First-principles data

Crystal, Space group, Functional, Result
BaRhO6I, No. 149, r2SCAN+D3(BJ)-ATM, wavenumber of the lowest-lying optical phonon at the Brillouin zone centre (negative if imaginary) 95.11 cm^-1; average ε_∞ 4.322; directionally averaged long-wavelength refractive index 2.079; optical anisotropy Δn (n_e − n_o) -0.429
ordered Sc1.5Ga0.5YN3, No. 156, HISS, average volume per atom 14.2 Å3/atom
LaAs2 (lanthanum diarsenide), No. 11, MACE-MPA-0 (machine-learned potential), wavenumber of the lowest-lying optical phonon at the Brillouin zone centre (negative if imaginary) -104.3 cm^-1
Ag2SnCdCl6, No. 146, evGW0@r2SCAN, calculated lowest direct bandgap 4.824 eV